| Crystal | Case | Theory | Remark | Film thickness from the topmost atom of the uncoated substrate to the topmost atom of the monolayer, ignoring hydrogen [Å] |
|---|---|---|---|---|
| unmodified nickel (111) | ordered monolayer of C6H6O (R-OH → RO* + ½ H2, R = phenyl), Γ = 4.81 molecules nm⁻², 2/cell | rev-vdW-DF2 | this kind of calculation missed its lab check | 5.5 |
| clean RuAl(110) surface | ordered monolayer of the phosphonic acid C6H7O3P (R-PO(OH)2 → RPO3H* + ½ H2, R = phenyl), Γ = 3.99 molecules nm⁻², 2/cell | rev-vdW-DF2 | this kind of calculation missed its lab check; r2SCAN+rVV10's magnetism here may be an artefact | 6.9 |
| unmodified tantalum (110) | ordered monolayer of the thiol C6H5F9S (R-SH → RS* + ½ H2, R = 1H,1H,2H,2H-perfluorohexyl), Γ = 2.61 molecules nm⁻², 1/cell | rev-vdW-DF2 | this kind of calculation missed its lab check | 8.1 |
| clean TiN(100) surface | ordered monolayer of the sulfonic acid C18H38O3S (R-SO3H → RSO3* + ½ H2, R = octadecyl), Γ = 4.48 molecules nm⁻², 2/cell | rev-vdW-DF2 | this kind of calculation missed its lab check | 20.8 |
| clean ZrN(100) surface | ordered monolayer of the phosphonic acid C12H27O3P (R-PO(OH)2 → RPO3H* + ½ H2, R = dodecyl), Γ = 3.18 molecules nm⁻², 1/cell | rev-vdW-DF2 | this kind of calculation missed its lab check | 12.1 |
| clean wz-ZnO(10-10) surface | ordered monolayer of the amine C8H19N (R-NH2 → RNH2*, R = octyl), Γ = 3.98 molecules nm⁻², 2/cell | rev-vdW-DF2 | this kind of calculation missed its lab check | 8.5 |
| unmodified aluminum (111) | ordered monolayer of the phosphonic acid C8H19O3P (R-PO(OH)2 → RPO3H* + ½ H2, R = octyl), Γ = 3.63 molecules nm⁻², 1/cell | rev-vdW-DF2 | this kind of calculation missed its lab check | 9.5 |
| unmodified iridium (111) | ordered monolayer of the phosphonic acid C12H24F3O3P (R-PO(OH)2 → RPO3H* + ½ H2, R = 12,12,12-trifluorododecyl), Γ = 3.14 molecules nm⁻², 1/cell | rev-vdW-DF2 | this kind of calculation missed its lab check | 13.5 |
| unmodified tungsten (110) | ordered monolayer of the carboxylic acid C12H25NO2 (R-COOH → RCOO* + ½ H2, R = 11-aminoundecyl), Γ = 3.54 molecules nm⁻², 1/cell | rev-vdW-DF2 | this kind of calculation missed its lab check; a carboxylate has bent over, and binds through its carbon too | 11.4 |
| clean GaN(10-10) surface | ordered monolayer of the phosphonic acid C8H19O3P (R-PO(OH)2 → RPO3H* + H*, R = octyl, H* on a surface anion), Γ = 3.04 molecules nm⁻², 1/cell | rev-vdW-DF2 | this kind of calculation missed its lab check; protons moved, so the layer isn't quite the equation's product | 8.8 |
| bare CoSi2(111), ending in a Si-Co-Si trilayer | ordered monolayer of the phosphonic acid C18H39O3P (R-PO(OH)2 → RPO3H* + ½ H2, R = octadecyl), 4.1 molecules per nm², 2 per cell | rev-vdW-DF2 | this kind of calculation missed its lab check; a proton has passed between the heads, so the equation gives their average form; includes a rearrangement of the surface | 19.3 |
| H-terminated Si(111) (one H per surface Si atom) | ordered monolayer of the alkene C8H7F9 (Si-H* + R-CH=CH2 → Si-CH2CH2R*, R = 1H,1H,2H,2H-perfluorohexyl), Γ = 3.13 molecules nm⁻², 2/cell | rev-vdW-DF2 | this kind of calculation missed its lab check | 9.2 |
| unmodified platinum (111) | ordered monolayer of the sulfonic acid C12H26O3S (R-SO3H → RSO3* + ½ H2, R = dodecyl), Γ = 5 molecules nm⁻², 1/cell | rev-vdW-DF2 | this kind of calculation missed its lab check; includes a rearrangement of the surface | 16.0 |
| clean MgO(100) surface | ordered monolayer of the amine C8H19N (R-NH2 → RNH2*, R = octyl), Γ = 3.25 molecules nm⁻², 2/cell | rev-vdW-DF2 | this kind of calculation missed its lab check | 8.2 |